Calculated properties

ωB97M-V/SMD//B3LYP-D4 predicts that aqueous-phase Al(NH$_{2}$)$_{2}$(NH$_{3}$)-NHAl(NH$_{2}$)$_{2}$(NH$_{3}$) (prior to attack on the bond marked by the dash) has a Wiberg bond index of the Al–N bond to the leaving group of 0.46, an IAO partial charge of the central Al of 1.43 e, an intrinsic atomic orbital (IAO) charge of the departing nitrogen of -1.05 e, a HOMO energy of -8.547 eV and a LUMO eigenvalue (state may have diffuse character) of 0.521 eV.
ωB97M-V/SMD//B3LYP-D4 gives TS1 for Al-N cleavage of AlCl2(H2O)-NHAl(OH)2(H2O) (AlN cluster model) by HF + H3O⁺ in aqueous solution (3 further explicit waters, etchant at 1 mol/L, its parts already together, a path on which the metal first binds the new group; at this point: Al-F forms) a Wiberg bond index of the Al–N bond to the leaving group of 0.49, an IAO partial charge of the central Al of 1.21 e, an intrinsic atomic orbital (IAO) charge of the departing nitrogen of -1.04 e and an Al-F WBO (bond being formed) of 0.12.